DFT results

LiTaRuSi (F-43m) | PBEsol | static dielectric constant 36.0
NiAgPd2Sn2 (P3m1) | HSE06 | E<sub>f</sub> -0.43 eV atom⁻¹
HgSbAs (P3m1) | PBEsol | unit-cell edge length a 3.970 angstrom | unit-cell edge length c 5.483 angstrom | theoretical density 8.812 g/cc | avg. NN distance r<sub>NN</sub> 2.824 angstrom
Ta<sub>3</sub>Al (P4/mmm) | HSE06 | average DOS within approximately ±0.2 eV of the Fermi level 0.464 states/eV per atom
InAl5As3Sb3 (P3m1) | PBEsol (remark: without LO-TO splitting) | highest Γ-point phonon frequency 365 cm-1
NbVRu<sub>3</sub>Si<sub>2</sub> (R3m) | AM05 (remark: doubtful: it includes the strain energy of another functional's geometry) | E<sub>f</sub> -0.57 eV atom⁻¹
Ni<sub>5</sub>SnAs<sub>2</sub> (Immm) | r2SCAN | E<sub>f</sub> -0.22 eV atom⁻¹
Ca<sub>2</sub>MgRhO<sub>6</sub> (R-3), same cell size and shape as Sr<sub>2</sub>MgRhO<sub>6</sub> | PBEsol | average DOS within approximately ±0.2 eV of the Fermi level 0.425 states/eV per atom | spin polarization near the Fermi level 0.83 % | maximum site-projected spin moment 1.178 μB
Ta<sub>2</sub>Se<sub>5</sub> (Pmmn) | r2SCAN+rVV10 | E<sub>f</sub> -0.53 eV atom⁻¹
TiVS<sub>2</sub> (P312) | r2SCAN-L | average DOS within approximately ±0.4 eV of the Fermi level 0.779 states/eV per atom
Sc<sub>3</sub>RuCoAl<sub>3</sub>Ga (Pm), Pm site ordering, fraction of unlike pairs = 67% | r2SCAN | average DOS within approximately ±0.4 eV of the Fermi level 0.526 states/eV per atom | total-energy difference E − E(ordered P-6) 27.54 meV per atom
K2PdHg2Cl8 (C2/m), +1.5% biaxial strain in the (100) plane | r2SCAN (remark: doubtful) | direction-averaged hole mass m<sub>h</sub> (harmonic mean) 4.456 m_e